Q: What does LDA give for the hexagonal CuAgSr (11-20) surface in No. 187 (t_film = 11.2 Å)?
A: The workfunction is 2.9 eV.